With r2SCAN, of the electrons alone, at long wavelengths, we obtain for B₂O₈Po₂Sr [No. 166] a Δn of 0.471 and a refraction index of 2.304.
Calculations on O₂₉Sc₆Si₁₀ [No. 5] with r2SCAN, of the electrons alone, at long wavelengths yield a Δn of 0.070 and a refraction index of 1.768.
With r2SCANh, of the electrons alone, at long wavelengths, we obtain for IrO₄Ta [No. 109] a Δn of 0.089 and a refraction index of 2.594.
Measurements on BeTe (F-43m) find a refractive index of 2.65 (at 589 nm). Calculations on wurtzite BeTe [P63mc] with r2SCAN, of the electrons alone, at long wavelengths yield a Δn of 0.034 and a refraction index of 2.613.
With HSE06, of the electrons alone, at long wavelengths, we obtain for Pb2TiGeO6 [Fm-3m] a Δn of 0.000 and a refraction index of 2.468.
Calculations on rubidium niobate (RbNbO₃) [No. 9] with r2SCAN, of the electrons alone, at long wavelengths yield a Δn of 0.046 and a refraction index of 2.094.
Calculations on InTaOF4 [P4/mmm] with HSE06, of the electrons alone, at long wavelengths yield a Δn of 0.247 and a refraction index of 1.675.
Calculations on TiNbVO6 [C2/m] with HSE06, on the structure from r2SCAN, of the electrons alone, at long wavelengths yield a Δn of 0.094 and a refraction index of 2.205.